LuSc3O6 in R3 / HSE06 / theoretical electronic band gap 6.2 eV
hexagonal CuLa₃Se₇Sn in P6₃, -2.4% biaxial strain in the (0001) plane / HSE06 / theoretical electronic band gap 2.0 eV